DFT results

When the (010) surface of Ag3In2(PO4)3 in C2/c, monoclinic (outermost layer half a plane of Ag4O4, subsurface 2 O) is calculated with r²SCAN, the Δz of surface O (positive away from the slab center) is -0.25 Å.

We ran RPA+ on r2SCAN's orbitals on phosphorus hopping between interstitial positions in zircon-type HfSiO4 (-1 charge state) (remark: this method missed its lab check) and found that its diffusion barrier along [0 0 1] is 0.95 eV.